Ta4N5 (I4/m, #87), O at an interstitial site, under 1 bar of O2, if no compound forms
functional: r2SCAN+rVV10 on rescaled r2SCAN geometries
remark: not checked against measurements
log10 of the solubility in O atoms per host atom (100 °C): -12.1
log10 of the solubility in O atoms per host atom (400 °C): -9.0
log10 of the solubility in O atoms per host atom (800 °C): -7.5

molybdenum mononitride (MoN) (Pnma, #62), O at an interstitial site, O takes a site of N and pushes that atom out, under 1 bar of O2, if no compound forms
functional: r2SCAN+rVV10 on rescaled r2SCAN geometries
remark: not checked against measurements; the defect's cell may have distorted, which slightly raises its energy; the lowest interstitial has a host atom off its site, which may take a high barrier to reach; in the undisturbed crystal it would dissolve less, bind to vacancies much more strongly and perhaps move faster
log10 of the solubility in O atoms per host atom (100 °C): -15.9
log10 of the solubility in O atoms per host atom (400 °C): -10.8
log10 of the solubility in O atoms per host atom (800 °C): -8.4